DFT results

Mg5La6Ag (Cmmm); DFT-r2SCAN; average DOS within approximately ±0.4 eV of the Fermi level 0.983 states/eV per atom
TaS2 (R-3m), V substituting for Ta, 1 in 8; r2SCAN+D3(BJ); average DOS within approximately ±0.4 eV of the Fermi level 0.436 states/eV per atom; spin polarisation near the Fermi level 15.79 %; largest atomic spin magnetic moment 1.955 Bohr magnetons
Ta7Nb5 (Cmmm, no. 65), substitutional Mo impurity at the Nb site (site 3 of 3), 1 of 10 replaced; DFT-r2SCAN; average DOS within approximately ±0.4 eV of the Fermi level 1.279 states/eV per atom
Cr9Ru4 (R-3m, no. 166); HISS; average DOS within approximately ±0.4 eV of the Fermi level 0.430 states/eV per atom
ZrNbTe4 (C2/m, no. 12), neutral Nb vacancy, supercell of 36 atoms; HSE06+D3(BJ); average DOS within approximately ±0.4 eV of the Fermi level 0.377 states/eV per atom
Ti3W5 (C2/m), neutral W vacancy (next to 2 Ti and 12 W), 24-atom cell; HISS; average DOS within approximately ±0.4 eV of the Fermi level 0.761 states/eV per atom
VPt5Ni6 (Immm, no. 71), neutral vanadium on the Pt site (site 2 of 3), supercell of 36 atoms; DFT-HSE06; average DOS within approximately ±0.4 eV of the Fermi level 0.705 states/eV per atom
Zr2NbCN2 (I4/mmm, no. 139); DFT-PBEsol; average DOS within approximately ±0.4 eV of the Fermi level 0.316 states/eV per atom
Cu3NiO4 (Fmmm); r2SCAN+rVV10; average DOS within approximately ±0.4 eV of the Fermi level 0.225 states/eV per atom; spin polarisation near the Fermi level 0.13 %; largest atomic spin magnetic moment 0.643 Bohr magnetons; ΔE_mix vs. P42/mmc CuO and P42/mmc NiO -35.34 meV per atom
U3As4 (I-43d, no. 220), neutral U vacancy, supercell of 28 atoms; DFT-r2SCAN; average DOS within approximately ±0.4 eV of the Fermi level 0.906 states/eV per atom; spin polarisation near the Fermi level 66.09 %; total spin magnetic moment of the cell 18.58 Bohr magnetons; largest atomic spin magnetic moment 1.958 Bohr magnetons
Y3ZnAl2 (P4/mmm, no. 123), substitutional Si impurity at the Al site, 1 of 8 replaced; HSEsol; average DOS within approximately ±0.4 eV of the Fermi level 0.385 states/eV per atom
Ca2Pt3CuAl4 (P-4m2, no. 115), neutral Al on the Pt site (4-fold site), supercell of 30 atoms; DFT-PBEsol (remark: doubtful: it relaxed to a cell whose proportions differ from the given one's by over 8%); average DOS within approximately ±0.4 eV of the Fermi level 0.471 states/eV per atom
Mg3Ru3Ga2B (P31m); DFT (LDA); average DOS within approximately ±0.4 eV of the Fermi level 0.548 states/eV per atom
delta-Al3Ni2 (P-3m1, no. 164), substitutional Sn impurity at the Al site (11-fold site), 1 of 18 replaced; DFT-PBEsol; average DOS within approximately ±0.4 eV of the Fermi level 0.273 states/eV per atom
Heusler Co2FeSi, substitutional In impurity at the Fe site, 1 of 8 replaced; DFT-HSE06; average DOS within approximately ±0.4 eV of the Fermi level 0.119 states/eV per atom; spin polarisation near the Fermi level 95.17 %; total spin magnetic moment of the cell 43 Bohr magnetons; largest atomic spin magnetic moment 3.292 Bohr magnetons
1T-zirconium(IV) telluride, substitutional Cu impurity at the Zr site, 1 of 9 replaced; r2SCAN+rVV10; average DOS within approximately ±0.4 eV of the Fermi level 0.338 states/eV per atom
AlMo6 (C2/m); DFT-PBEsol; average DOS within approximately ±0.4 eV of the Fermi level 0.664 states/eV per atom
Sc4Se3S (Cmmm), neutral Se vacancy (site 1 of 2), 32-atom cell; DFT-r2SCAN; average DOS within approximately ±0.4 eV of the Fermi level 0.511 states/eV per atom
ordered In0.75Al0.25As0.25Sb0.75 (P3m1, no. 156), substitutional Zn impurity at the Al site, 1 of 4 replaced; DFT-HSE06; average DOS within approximately ±0.4 eV of the Fermi level 0.140 states/eV per atom
Sc3FeRu2Si3 (Amm2, no. 38); DFT (LDA); average DOS within approximately ±0.4 eV of the Fermi level 0.415 states/eV per atom; spin polarisation near the Fermi level -1.85 %; largest atomic spin magnetic moment 0.392 Bohr magnetons; ΔE_mix vs. P-62m ScRuSi and P-62m ScFeSi 0.796 meV per atom
AgCu2SbTe4 (I-42m), neutral Sb vacancy, 40-atom cell; DFT-PBEsol; average DOS within approximately ±0.4 eV of the Fermi level 0.495 states/eV per atom
niobium hemicarbide (Nb2C) (P-3m1, no. 164); vdW-DF2; average DOS within approximately ±0.4 eV of the Fermi level 0.526 states/eV per atom
La3Ni8Sn (Cm), neutral Sn-on-Ni antisite (site 3 of 4), 36-atom cell; DFT-PBEsol; average DOS within approximately ±0.4 eV of the Fermi level 0.710 states/eV per atom
Sc2In3 (P4/m, no. 83), neutral In vacancy (next to 8 In and 4 Sc), supercell of 30 atoms; r2SCAN+SOC; average DOS within approximately ±0.4 eV of the Fermi level 0.624 states/eV per atom
Ti2Mn2IrCoGe2 (P-4m2, no. 115), substitutional Fe impurity at the Co site, 1 of 4 replaced; r2SCAN+rVV10; average DOS within approximately ±0.4 eV of the Fermi level 0.474 states/eV per atom
TiMoNi4Si9 (Cm, no. 8), neutral Ni vacancy (site 4 of 4), supercell of 45 atoms; HISS; average DOS within approximately ±0.4 eV of the Fermi level 0.291 states/eV per atom
Ti9TaPd17 (I4mm, no. 107); optB88-vdW; average DOS within approximately ±0.4 eV of the Fermi level 0.742 states/eV per atom
Rh14CuAl (P4/mmm, no. 123); r2SCAN+D3(BJ); average DOS within approximately ±0.4 eV of the Fermi level 1.240 states/eV per atom
CoGa2 (Fm-3m); LDA (VWN); average DOS within approximately ±0.4 eV of the Fermi level 0.616 states/eV per atom
Sn4BiTe5 (I4/m); DFT-PBEsol; average DOS within approximately ±0.4 eV of the Fermi level 0.413 states/eV per atom
Zr2Cu2GeSiSb2 (P-4m2); BEEF-vdW; average DOS within approximately ±0.4 eV of the Fermi level 0.260 states/eV per atom
Si6C5Ge (Pm); WC; average DOS within approximately ±0.4 eV of the Fermi level 0.088 states/eV per atom